First-principles data

## 3R-MoS2 (space group R3m), sheet, 4 layers
PBE+D3(BJ) results
hole mass (harmonic mean over directions): 0.688 m_e

## Ga4In2P3As3 (space group P1, no. 1)
DFT-PBEsol results
hole mass (harmonic mean over directions): 0.103 m_e
shear modulus (Hill average): 40.28 GPa
Young's modulus (Hill average): 101.6 GPa
Poisson's ratio (Hill average): 0.261
Vickers hardness (empirical estimate): 6.082 GPa
longitudinal speed of sound in a polycrystal: 5.004 km/s

## B3P2As (space group I-4m2, no. 119)
GFN1-xTB (tight binding) results
hole mass (harmonic mean over directions): 0.222 m_e

## BiSbSTe2 (space group R3m, no. 160)
PBEsol+D3 results
hole mass (harmonic mean over directions): 0.179 m_e

## GeTiO3 (space group R-3, no. 148)
DFT (LDA) results
hole mass (harmonic mean over directions): 0.576 m_e

## ordered Pb2Hf0.5Zr0.5SnO6 (space group Amm2, no. 38)
DFT-PBEsol results
hole mass (harmonic mean over directions): 0.631 m_e

## ZrHfLa2O7 (space group Imma, no. 74)
revPBE results
remark: doubtful
hole mass (harmonic mean over directions): 0.793 m_e

## ordered In0.75Ga0.25Se0.5S0.5 (space group Pm, no. 6)
r2SCAN+D3(BJ) results
hole mass (harmonic mean over directions): 0.309 m_e
energy of mixing from In3GaSe4 and In3GaS4 in the Pm structure: 6.233 meV/atom

## PtZrS4 (space group Imma, no. 74)
rev-vdW-DF2 results
hole mass (harmonic mean over directions): 0.669 m_e

## ordered AlP0.2Sb0.8 (space group Imm2, no. 44)
DFT-PBEsol results
hole mass (harmonic mean over directions): 0.295 m_e

## NaLiCO3 (space group C2/m)
DFT-PBE results
remark: doubtful
hole mass (harmonic mean over directions): 2.552 m_e

## Cd3MgZn2Te6 (space group P31m)
DFT (LDA) results
hole mass (harmonic mean over directions): 0.210 m_e
shear modulus (Hill average): 16.78 GPa
Young's modulus (Hill average): 44.88 GPa
Poisson's ratio (Hill average): 0.338
longitudinal speed of sound in a polycrystal: 3.510 km/s
transverse speed of sound in a polycrystal: 1.738 km/s